Q: What does r2SCAN give for the 119Sn Mössbauer spectrum of Au2AlSn (P21/m)?
A: The isomer shift against CaSnO3 or SnO2 (Sn) is 2.61 mm/s, the quadrupole splitting (Sn) is -0.25 mm/s, the field gradient Vzz (Sn) is 2.73 ×10²¹ V/m² and the field gradient's asymmetry (Sn) is 0.82.

Task: estimate the r2SCAN result for palladium(II) selenide (P4_2/mmc).
Answer: interband ε2 (3 eV) 13 and interband ε2 (5 eV) 6.9

Q: What does r2SCAN give for Sr2Ga5Ge (Cmcm)?
A: The absorption of a small sphere in water (400 to 700 nm) is 11 μm²/μm³ and the absorption of a small sphere in water (700 to 1350 nm) is 4.4 μm²/μm³.

Task: estimate the r2SCAN result for TiV2Ir (F-43m).
Answer: volume 14 Å³ per atom

Task: estimate the r2SCAN result for Sr2SmCu2TaO8 (P4/mmm).
Answer: hole mass (in the ab plane) 0.49 m_e and hole mass (along c) 9.8 m_e

Task: estimate the r2SCAN+rVV10 result for Ti2SbSe6 (C2/m).
Answer: band centre from the Fermi level (filled shells, Se 4p) -2.72 eV

Q: What does r2SCAN shifted to the HSE06 gap give for Ac2O3 (P-3m1)?
A: The onset of direct absorption at 1 per μm is 5.30 eV, the calculated onset above band gap is 0.36 eV, the onset of direct absorption at 10 per μm is 5.58 eV, the direct absorption at 589 nm is 0.00 per μm and the efficiency of an ideal solar cell 0.5 μm thick by direct absorption is 0.0 %.

Q: What does r2SCAN+U give for Mn3O2F4 (C2)?
A: The magnetisation is 1.43 T and the spin polarisation at Fermi level is 100 %.

Task: estimate the r2SCAN+rVV10 result for ordered RbSe1.25S0.75 (C2/m).
Answer: volume 34 Å³ per atom

Q: What does r2SCAN+rVV10 shifted to the HSE06 gap give for Ba3B2S6 (C2/c)?
A: The refractive index at 589 nm (at 40° from a) is 2.05, the refractive index at 589 nm (at 30° from c) is 2.22 and the refractive index at 589 nm (along b) is 2.22.

Q: What does r2SCAN+rVV10 give for NbW2Se2S4 (R3m)?
A: The elastic constant (C11) is 213 GPa, the elastic constant (C12) is 61.2 GPa, the elastic constant (C13) is 10.5 GPa, the elastic constant (C33) is 49.4 GPa, the elastic constant (C44) is 13.3 GPa and the elastic constant (C14) is 1.1 GPa.

Q: What does r2SCAN+rVV10 give for TbZrSb (I4/mmm)?
A: The absorption of a small sphere in water (400 to 700 nm) is 16 μm²/μm³ and the absorption of a small sphere in water (700 to 1350 nm) is 7.9 μm²/μm³.